Computed values

When As substituting for S in Ag2CuSbS4 (I-42m) (1 in 16) is calculated with optPBE-vdW, the electronic density of states near the Fermi level (within about 0.4 eV) is 0.264 states/eV per atom.

When the neutral Mn vacancy (V_Mn) in TiMnGaC (P6̄m2, #187) (32-atom cell) is calculated with HSE, the electronic density of states near the Fermi level (within about 0.4 eV) is 0.300 states/eV per atom, the spin polarisation of the electronic states near the Fermi level is 24.17 %, the net spin magnetisation per cell is 17.11 Bohr magnetons and the highest spin moment of any atom is 3.107 Bohr magnetons.

We ran r2SCAN-L on Hf₄TaNb₃N₈ (Pm, #6) and found that its electronic density of states near the Fermi level (within about 0.4 eV) is 0.266 states/eV per atom.

When Hf2Ru6C (Fm-3m) is calculated with TASK, the electronic density of states near the Fermi level (within about 0.4 eV) is 0.872 states/eV per atom.

We ran r²SCAN on Ir₄Cu (I4/m, #87) and found that its electronic density of states near the Fermi level (within about 0.4 eV) is 0.877 states/eV per atom.

When Pt₄Zn₂InGa (Amm2, #38) is calculated with GGA-PBEsol, the electronic density of states near the Fermi level (within about 0.4 eV) is 0.263 states/eV per atom.

When the neutral Si vacancy (V_Si) (5-fold site) in CaCu₄Si₃ (P4/mmm, #123) (32-atom cell) is calculated with r²SCAN, the electronic density of states near the Fermi level (within about 0.4 eV) is 0.334 states/eV per atom.

We ran GFN1-xTB (tight binding) on a neutral Sn interstitial in SnSi4CGe4 (I-4m2) (50-atom cell) and found that its electronic density of states near the Fermi level (within about 0.4 eV) is 0.197 states/eV per atom.

When a neutral Ti-on-W antisite in Ti2W (I4/mmm) (27-atom cell) is calculated with r²SCAN, the electronic density of states near the Fermi level (within about 0.4 eV) is 1.438 states/eV per atom.

We ran GFN1-xTB (tight binding) on AgCu₂I₄ (I4̄, #82) and found that its electronic density of states near the Fermi level (within about 0.4 eV) is 1.460 states/eV per atom.

When the neutral C vacancy (V_C) (next to 4 Ti and 2 W) in WTiC₂ (Pmm2, #25) (32-atom cell) is calculated with r²SCAN, the electronic density of states near the Fermi level (within about 0.4 eV) is 0.683 states/eV per atom.

When Sc₂HfZr₃Zn₆ (I4mm, #107) is calculated with r2SCAN+SOC, the electronic density of states near the Fermi level (within about 0.4 eV) is 0.651 states/eV per atom.

We ran vdW-DF-cx on La₉In₃C₂ (P3̄m1, #164) and found that its electronic density of states near the Fermi level (within about 0.4 eV) is 0.866 states/eV per atom.

When Ni substituting for V in Rb2LiVF6 (Fm-3m) (1 in 4) is calculated with LDA (remark: doubtful: the average over energy may be far from the value at the Fermi level itself, and can even change the other way), the electronic density of states near the Fermi level (within about 0.4 eV) is 0.353 states/eV per atom.

When neutral antisite La on the Ni sublattice (La_Ni) (6-fold site) in LaZrNi₈B₂ (P6/mmm, #191) (36-atom cell) is calculated with HSE, the electronic density of states near the Fermi level (within about 0.4 eV) is 0.407 states/eV per atom.

We ran TM on Cu at the Mg position (Cu_Mg) in Mg₃RhPd₂Ga₃ (P6̄2m, #189) (1 in 9) and found that its electronic density of states near the Fermi level (within about 0.4 eV) is 0.422 states/eV per atom.